Computed values

HSE gives interstitial O near the interface of amorphous Al2O3 on amorphous SiO2 (5.6 Å into the amorphous SiO2 from interface 1, bonded to 1 O + 1 Si at charge +1, bonded to 2 Si at charge -2) (remark: one site in one model; a metastable level; not converged with the cell's size; this method missed its lab check) a transition level above valence band of amorphous Al2O3 (0/-1) of 3.79 eV, a transition level below conduction band of amorphous Al2O3 (0/-1) of 1.65 eV, a transition level above valence band of amorphous SiO2 (0/-1) of 4.31 eV, a transition level below conduction band of amorphous SiO2 (0/-1) of 3.17 eV, a transition level above valence band of amorphous Al2O3 (-1/-2) of 3.01 eV and a transition level below conduction band of amorphous Al2O3 (-1/-2) of 2.43 eV.